Simulation summary

GGA-PBEsol run on HfSSe (No. 164), two-dimensional (2D) nanosheet, thickness of 2 layers finished: ionization energy = 5.86 eV
DFT-LDA run on SnSiO4(110) (No. 141), d_slab = 4.6 Å finished: ionization energy = 8.26 eV
GGA-PBEsol run on NbNO (I41md), (110) surface, 7.0 Å film finished: ionization energy = 6.36 eV
LAK run on GaBa3N3(0001) (No. 176), d_slab = 14.2 Å finished: ionization energy = 2.96 eV